First-principles data

Formula & Space group & Case & Functional & Remark & Result \\
\hline
quartz (silicon(IV) oxide) & #154 & substitutional Al impurity at the Si site paired with interstitial H, charge +1, spin 1/2, about C1 symmetry, nucleus: Si with 4 O at 1.59 to 1.67 Å, 1.67 Å from the atom with the most spin & hybrid DFT (HSE06) & HSE06, which gave the structure, may spread the hole too far; the isotropic part lacks core polarization & smallest-magnitude principal value of the ²⁹Si hyperfine tensor 23.3 MHz; ²⁹Si hyperfine parameter A2 (principal values ordered by magnitude) 24.4 MHz; largest-magnitude principal value of the ²⁹Si hyperfine tensor 25.4 MHz \\
ordered Hf₀.₅Zr₀.₅O₂ & #7 & substitutional Au impurity at the Hf site, atomically ordered alloy, global-minimum geometry for each charge state q & hybrid DFT (HSE06) & the supercell may bias an open shell's anisotropy; not checked against measurements & slope of the defect formation energy versus biaxial strain in the (001) plane (tensile positive) for charge state 0 13 meV/%; strain coefficient of the formation energy for uniaxial stress along [100], tension positive, charge state q = 0 -17 meV/% \\
TiSi₂ (titanium disilicide) & #63 & random vacancies on the Si sublattice, concentration 9% on the silicon sublattice, 6.1 per 100 sites overall, frozen ions, orientationally averaged & PBEsol + Kubo-Greenwood & not checked against measurements & residual resistivity ρ0 179 μΩ cm; ratio of residual resistivity ρ0 to defect content 30 μΩ cm per % of sites \\
hydrogen-covered Si(001)-(2×1) surface, apart from the reaction site, with one carbon atom directly underneath that site & - & reaction SiH2Cl2(g) → SiH2Cl* + Cl* (dissociative adsorption) at the two atoms of one dimer (bare Si and bare Si), lateral cell area of 2.36 nm² & HSE06-D3(BJ)//r²SCAN+rVV10 with a ωB97M-V cluster correction & not checked against measurements & adsorption energy prior to reaction, negative for binding -0.60 eV; reaction energy relative to the separated reactants -2.59 eV \\
Ru (0001), bare & - & reaction HfCp(NMe2)3 → C11H22HfN3* + H* (by C-H scission; HfCp(NMe2)3 = (cyclopentadienyl)tris(dimethylamido)hafnium) at a full inhibitor layer of bis(dimethylamino)dimethylsilane (bound by SiMe2(NMe2)2 → SiC6H17N2* + ½ H2; 1.9 per nm²), less one molecule per cell,, lateral cell area 1.57 nm², under 10 Pa of gas & transition-state theory on rev-vdW-DF2//r²SCAN+rVV10 & not checked against measurements; assumes that the H is carried off; with estimated vibrations & log10 of the net rate per site in s⁻¹ at 150 °C, ignoring competing reactions 4.1; log10 of the net rate per site in s⁻¹ at 250 °C, ignoring competing reactions 3.2; log10 of the net rate per site in s⁻¹ at 350 °C, ignoring competing reactions 1.7 \\
baddeleyite-type hafnium(IV) oxide & - & substitutional F impurity at the O site paired with an O vacancy defect, charge +1, on the O site with 4 Hf at 2.14 to 2.25 Å and the O site with 3 Hf at 2.04 to 2.14 Å, atom: Hf with 5 O at 2.04 to 2.19 Å and 1 F at 2.15 Å, 2.1 Å from the defect & DFT (r2SCAN) & - & net Bader charge on Hf in the ground state 2.30 e; Hf Bader charge variation ΔQ with respect to the perfect lattice -0.35 e \\
InGaZnO₄ in a low-density amorphous state at 5.24 g/cm³ & - & Ga atom (with a share of the trapped electrons; neighbours O at 1.87, 1.91 and 1.98 Å; nearest metal In at 2.70 Å; 1.52 Å from the defect) at an O vacancy (charge 0; the missing O was bonded to 1 In, 1 Ga and 1 Zn; nearest metals Ga at 1.5 Å, In at 1.9 Å, Zn at 3.0 Å, Zn at 3.4 Å and Zn at 3.7 Å) & DFT (r2SCAN) & not checked against measurements; a learned potential made the glass; with the core hole its sign may differ & initial-state chemical shift of the Ga 1s binding energy from its mean in the defect-free film 0.36 eV; initial-state ΔBE(Ga 1s) vs. the same atom without the defect 0.31 eV \\
α-Al₂O₃ (0001) surface without adsorbates & - & etch step *OH + *OH → *O + H2O(g) (H2O forming from OH and a neighbouring OH; once the site has reacted with 2 HBr), 1.37 nm² slab model & r²SCAN+rVV10 & not checked against measurements; the initial surface may have a lower form & reaction energy ΔE with the products at infinite separation 2.92 eV \\
amorphous multicomponent oxide with In, Ga and Zn cations in a mole ratio of 2:1:1 & - & O atom (bonded to 1 In, 1 Ga and 2 Zn; 3.81 Å from the defect) at an O vacancy holding two H (charge +2; as one H on metal and a hydroxyl; the missing O was bonded to 1 In, 1 Ga and 1 Zn; nearest metals Ga at 1.8 Å, Zn at 2.1 Å, In at 2.1 Å, Ga at 3.0 Å and Zn at 3.6 Å) & DFT (r2SCAN) & not checked against measurements; a learned potential made the glass; includes a lasting rearrangement of the glass; without the cell's charged background, about 0.2 eV higher per unit of positive charge; with the core hole its sign may differ & initial-state chemical shift of the O 1s binding energy from its mean in the defect-free film 0.49 eV; initial-state ΔBE(O 1s) vs. the same atom without the defect 0.05 eV \\
production of SH⁻ plus Te(SH) by dissociative attachment of a free electron to vapor-phase Te(SH)₂ & - & - & B2GP-PLYP-D3(BJ)//ωB97X-D3(BJ) & not checked against measurements & thermodynamic energy threshold E_thr at 0 K -0.04 eV \\
H₂* → 2 H* on acac-precovered Rh(111) (2.5 acac/nm²) & - & 1.57 nm² cell, acac: acetylacetonate & r²SCAN+rVV10//rev-vdW-DF2 & the same calculation in rev-vdW-DF2 missed its lab check on clean surfaces' barriers; the slab's lower magnetic state isn't used & ETS − EIS, with the adsorbed reactant as initial state 0.05 eV; reverse barrier height, Eb,rev, from products at infinite separation on the surface 0.26 eV; apparent activation energy relative to the gas-phase reactant -0.47 eV \\
wurtzite-structure (B4) CoO(0001) with 5.7 bridging OH per nm², standing in for the native oxide of cobalt & - & reaction O-H* + Ru(dmbd)(CO)3 → O-Ru(CO)3(dmbd·H)* (Ru(dmbd)(CO)3 = tricarbonyl(2,3-dimethylbutadiene)ruthenium), slab cell with a surface area of 1.40 nm² & r²SCAN+rVV10 & not checked against measurements & ΔEr for forming the adsorbed products from the non-interacting reactants, with the surface annealed -0.77 eV \\